Computed values

- NiSc$_5$Zn$_4$ (P4/mmm): DFT (r2SCAN) interband ε2 (0.5 eV) 18, interband ε2 (0.75 eV) 16, interband ε2 (1 eV) 14, interband ε2 (1.25 eV) 11, interband ε2 (1.5 eV) 14, interband ε2 (2 eV) 13
- Al$_3$La$_2$Sn$_3$ (Pmmm): DFT (r2SCAN) reflectance (450 nm) 66 %, reflectance (550 nm) 69 %, reflectance (633 nm) 71 %, reflectance (650 nm) 72 %
- BLi$_2$Pd$_3$ (P4$_3$32): DFT (r2SCAN) field gradient Vzz (Li) -0.12 ×10²¹ V/m², field gradient's asymmetry (Li) 0.00, quadrupole coupling size (Li) 0.120 MHz, highest NQR line (Li) 0.060 MHz, field gradient Vzz (Pd) -8.43 ×10²¹ V/m², field gradient's asymmetry (Pd) 0.82
- CaMgNi (P-62m): DFT (r2SCAN) interband ε2 (3 eV) 6.8, interband ε2 (5 eV) 2.2
- Y2Ru2O7 (Fd-3m): DFT (r2SCAN) mean spins with what they induce (Ru) 1.86 μB
- SrAg2MnS4 (I-42m): DFT (r2SCAN) mean Bader charge (Ag) 0.48 e, mean Bader charge (Sr) 1.57 e, mean Bader charge (Mn) 1.25 e, mean Bader charge (S) -0.94 e
- PaNbVO6 (P-31c): r2SCAN+U volume 12.3 Å³/atom
- CoPt2Cu (R-3m): DFT (r2SCAN) absorption of a small sphere in water (400 to 700 nm) 15 μm²/μm³, absorption of a small sphere in water (700 to 1350 nm) 3.2 μm²/μm³
- Au$_2$Mg$_4$Pt (R-3m): DFT (r2SCAN) shear modulus 39.2 GPa, Young's modulus 102 GPa, Poisson ratio 0.30, density 8.80 g/cm³, hydrostatic bulk modulus 82.5 GPa, universal anisotropy index 0.10
- AlCrV$_2$ (P4/mmm): DFT (r2SCAN) (remark: metallic, and in good metals electrons carry most of the heat) bulk over shear modulus 1.33, longitudinal sound speed 6.65 km/s, transverse sound speed 4.07 km/s, mean sound speed 4.50 km/s, Debye temperature 558 K, minimum lattice thermal conductivity 1.4 W/(m K)
- Mg$_2$MnPd$_6$ (P4$_2$/mnm): DFT (r2SCAN) site moments (Mn) 4.05 μB
- Si$_2$TaZr$_3$ (Fmm2): DFT (r2SCAN) mean interband ε2 from 800 to 2500 nm 36
- Ti4CoRh (P4/mmm): DFT (r2SCAN) elastic constant (C11) 281 GPa, elastic constant (C12) 87.5 GPa, elastic constant (C13) 108 GPa, elastic constant (C33) 232 GPa, elastic constant (C44) 91.0 GPa, elastic constant (C66) 75.7 GPa
- tin diselenide (Fd-3m): r2SCAN+rVV10 bulk modulus 40 GPa
- monoclinic Y$_{3}$MnGa$_{3}$ (C2/m): DFT (r2SCAN) mean Bader basin volume (Y) 17.8 Å³, mean Bader basin volume (Mn) 19.2 Å³, mean Bader basin volume (Ga) 28.2 Å³
- LiMn2O4 (C2/m): r2SCAN+U electron effective mass 0.97 m_e
- CrP$_3$Sr$_3$ (Cmce): r2SCAN+rVV10 effective density of valence states at 300 K 6.9e+19 per cm³, distance to the next valence band of its spin 0.00 eV, distance to the valence top of the other spin 0.72 eV
- AlNTi$_3$ (Cmcm): DFT (r2SCAN) plasma frequency 3.51 eV, rms Fermi velocity 3.45 ×10⁵ m/s, resistivity times mean free path 14.4 ×10⁻¹⁶ Ω m², lowest plasma frequency 1.78 eV, highest plasma frequency 5.11 eV, resistivity times mean free path along best axis 7.27 ×10⁻¹⁶ Ω m²
- Ge$_2$ZnZr$_2$ (C2/m): DFT (r2SCAN) states at the Fermi level 0.23 per eV per atom
- AuGa$_4$Pd (I4$_1$/amd): DFT (r2SCAN) mean Bader basin volume (Pd) 20.6 Å³, mean Bader basin volume (Au) 24.4 Å³, mean Bader basin volume (Ga) 15.9 Å³
- Co$_2$NiY (R-3m): DFT (r2SCAN) magnetic moment 0.00 μB/atom
- CuGe$_4$O$_{12}$Yb$_2$ (P-1): DFT (r2SCAN) formation energy -2.16 eV/atom
- Ir$_9$PtW$_2$ (P4/mmm): DFT (r2SCAN) reflectance (450 nm) 66 %, reflectance (550 nm) 69 %, reflectance (633 nm) 68 %, reflectance (650 nm) 68 %
- YZrNi8B2 (P6/mmm): DFT (r2SCAN) elastic constant (C11) 304 GPa, elastic constant (C12) 121 GPa, elastic constant (C13) 130 GPa, elastic constant (C33) 338 GPa, elastic constant (C44) 78.5 GPa
- IrMn$_2$Si (I-4m2): r2SCAN+SOC magnetic anisotropy constant 3.20 MJ/m³, magnetic anisotropy energy 0.53 meV per magnetic atom
- AsGe$_3$La$_2$Pd$_4$ (P4mm): DFT (r2SCAN) (remark: metallic, and in good metals electrons carry most of the heat) bulk over shear modulus 2.55, longitudinal sound speed 4.51 km/s, transverse sound speed 2.29 km/s, mean sound speed 2.56 km/s, Debye temperature 283 K, minimum lattice thermal conductivity 0.70 W/(m K)
- Pb3S2Cl2 (C2/m): r2SCAN+rVV10 shifted to the HSE06 gap refractive index at long wavelengths 2.41, electronic permittivity 5.83, refractive index at 589 nm 2.61, birefringence at long wavelengths 0.303, birefringence at 589 nm 0.423, onset of direct absorption at 1 per μm 2.74 eV
- Ba$_6$O$_{17}$Sc$_2$Ti$_4$ (P6$_3$/mmc): DFT (r2SCAN) formation energy -3.45 eV/atom
- CsTi(C$_2$O$_4$)$_2$·5H$_2$O (P2$_1$/m): r2SCAN+U+rVV10 shear modulus 15.8 GPa, Young's modulus 40.8 GPa, Poisson ratio 0.29, density 2.64 g/cm³, hydrostatic bulk modulus 25.7 GPa, universal anisotropy index 2.8
- Ba$_2$Bi$_2$Ca (Ibam): r2SCAN+rVV10 nearest neighbours (Ca–Bi) 3.15 Å, nearest neighbours (Ba–Bi) 3.50 Å
- Ba$_2$Bi$_2$CuPd (P-6m2): r2SCAN+rVV10 field gradient Vzz (Ba) -3.10 ×10²¹ V/m², field gradient's asymmetry (Ba) 0.00, quadrupole coupling size (Ba) 17.7 MHz, highest NQR line (Ba) 8.85 MHz, field gradient Vzz (Pd) 4.72 ×10²¹ V/m², field gradient's asymmetry (Pd) 0.00
- LaY$_8$ (Fmm2): DFT (r2SCAN) field gradient Vzz (La) 2.34 ×10²¹ V/m², field gradient's asymmetry (La) 0.43, quadrupole coupling size (La) 11.6 MHz, highest NQR line (La) 2.45 MHz